Simulation summary

1T-chromium ditelluride (space group P-3m1), two-dimensional (2D) nanosheet, number of layers: 1
functional: RPBE
remark: doubtful: it includes the strain energy of another functional's geometry
formation energy: -0.22 eV/atom

HfZr2Ti2N5 (space group Cm), B-on-N substitution (B(N)) (next to 1 Hf, 1 Ti and 4 Zr), on 1 of 15 sublattice sites
functional: GGA-PBE
density of states within about 0.4 eV of the Fermi level: 0.364 states/eV per atom

Ta2GaC MAX phase
functional: GGA-PBEsol
formation energy: -0.59 eV/atom

SiO2 (space group Pna21), (010) surface, 7.1 Å film
functional: PET-MAD-S 1.6 (machine-learned potential)
surface energy: 2.13 J/m2
measured: SiO2 (phase not stated): mean surface energy = 0.307 J/m² (silica)

WSSe (space group Imm2), two-dimensional (2D) nanosheet, 2L
functional: DFT-LDA
ionization energy: 5.33 eV

β-NiMn(110), 10.3-Å-thick slab
functional: vdW-DF-cx
work function: 4.42 eV

In2GaAsSb2(010) (space group Imm2), 13.5-Å-thick slab
functional: PBE+D3
surface energy: 0.53 J/m2

lanthanum dodecaboride (LaB12) (space group Fm-3m), (001) surface plane, 11.4-Å-thick slab
functional: GGA-PBE
work function: 4.77 eV

vanadium disulfide (VS2) (space group P-3m1)
functional: DFT-LDA
remark: doubtful: it includes the strain energy of another functional's geometry
formation energy: -1.07 eV/atom

SnAl2GeO6 (space group R3)
functional: GGA-PBEsol
density: 5.530 g/cm³
mean distance to the nearest neighbour: 1.939 Å
lattice constant a: 5.103 Å
lattice constant c: 13.63 Å
mean distance from Al to its 6 nearest neighbours: 1.958 Å

Li7Sn2(110) (space group Cmmm), 11.9-Å-thick slab
functional: GGA-PBE
remark: doubtful
density of states within about 0.2 eV of the Fermi level: 0.349 states/eV per atom

orthorhombic PtSi (space group Pnma), (001) surface, 9.0 Å film
functional: GGA-PBE
surface energy: 1.44 J/m2

C54 titanium disilicide(001) (space group Fddd), 10.6-Å-thick slab
functional: MS2
density of states within about 0.2 eV of the Fermi level: 0.534 states/eV per atom

In2AlP2Sb(100) (space group I4mm), 7.4-Å-thick slab
functional: GGA-PBE
surface energy: 0.32 J/m2

CoFe (space group Cmme), (010) surface, 6.0 Å film
functional: GGA-PBE
net magnetic moment: 2.23 μB/atom

BaSrZrTiO6 (space group Pmmm)
functional: optB88-vdW
remark: doubtful: it includes the strain energy of another functional's geometry
energy of mixing from Ba2ZrTiO6 and Sr2ZrTiO6 in the P4/mmm structure: 2.834 meV/atom